Computed values

When CeGa (#63) (+1% equibiaxial strain in (001)) is calculated with PET-OMat-S (machine-learned potential), the average volume per atom is 25.9 Å³ per atom.

We ran DFT (LDA) on TiWCo4Ag2 (P-4m2) and found that its DOS near EF (about ±0.2 eV) is 0.408 states/eV per atom.

We ran DFT-PBEsol on Ag2Cr3NbS8 (#166) (spin-parallel state) and found that its largest atomic spin magnetic moment is 2.750 Bohr magnetons, its DOS near EF (about ±0.4 eV) is 0.376 states/eV per atom and its spin polarization near the Fermi level is 36.86 %.

When ordered Ge6.5Si0.5C (#8) (-2% strain applied along the [001] axis) is calculated with DFT-HSE06, the average volume per atom is 19.3 Å³ per atom.

We ran DFT-r2SCAN on Sr3Al2In4 (C2/m) and found that its average volume per atom is 29.2 Å³ per atom.

We ran DFT-HSE06 on CdO3V (#140) and found that its largest atomic spin magnetic moment is 0.985 Bohr magnetons.

When MoN6TiZr4 (#38) is calculated with DFT-PBEsol, the E_form is -1.63 eV/atom.

We ran r²SCAN+D3(BJ)-ATM on K2Tl3 (#139) and found that its E_form is -0.11 eV/atom.

We ran DFT-PBEsol on Ru4Rh (I4/m) and found that its E_form is 0.08 eV/atom.

We ran vdW-DF-C09 on ordered CdSn0.5Ge0.5PSb (#5) and found that its E_form is 0.06 eV/atom.

We ran DFT-r2SCAN on InScSe3 (#10) and found that its E_form is -1.04 eV/atom.

When IrMoO6Ru (#164) (at a pressure of 6 GPa) is calculated with DFT-PBEsol (remark: doubtful: the cell isn't fully relaxed), the magnetic moment is 0.19 μB per atom.

We ran DFT-PBEsol on PtCuGaMg (F-43m) (remark: without LO-TO splitting) and found that its highest Γ-point phonon frequency is 297 cm-1.

When SrCaIrGaO6 (Cm) (-1% uniaxial strain along [001]) is calculated with DFT-r2SCAN, the unit-cell parameter a is 9.485 Å, the b is 5.497 Å, the cell length c is 5.493 Å, the density is 6.903 g/cm³, the mean nearest-neighbour distance is 2.052 Å and the shortest center-to-vertex distance in the Sr coordination polyhedron is 2.426 Å.

We ran rVV10 on CH7Ga3O (P-1) (-3.6% biaxial strain in the (010) plane) and found that its average volume per atom is 14.4 Å³ per atom.

When Au3CrPt4 (#139) is calculated with TM, the magnetic moment is 0.40 μB per atom.

When AuCo3In5Sn3 (#8) is calculated with SevenNet-0 (machine-learned potential), the G_VRH is 22.43 GPa, the E_VRH is 61.85 GPa, the νH is 0.379, the longitudinal sound velocity vl (polycrystalline) is 3.660 km s⁻¹, the transverse acoustic velocity vT in polycrystalline form is 1.619 km s⁻¹ and the θD^el is 196.9 K.

We ran OFR2 on Se3Ta2 (#11) (+3% equibiaxial strain in (001)) and found that its theoretical electronic band gap is 0.00 eV.

When Au3Ni5 (#65) is calculated with DFT (LDA), the magnetic moment is 0.24 μB per atom.

We ran MACE-MPA-0 (machine-learned potential) on HfS6Zr2 (#164) (remark: without LO-TO splitting) and found that its highest Γ-point phonon frequency is 328 cm-1.

When ordered CsCaAs0.25P0.25Sb0.5 (#5) is calculated with B3LYP, the theoretical electronic band gap is 2.66 eV.

When Rh3Ta2 (#139) is calculated with RPA@r²SCAN (remark: doubtful: it includes the strain energy of another functional's geometry), the E_form is -0.48 eV/atom.

When AsAu2CuO4 (#1) is calculated with DFT-r2SCAN (remark: doubtful: the gap is so narrow that the bands may be inverted), the electron band mass is 0.72 m_0.

When AlCoIr (#216) (uud state) is calculated with rVV10, the magnetic moment is 0.24 μB per atom.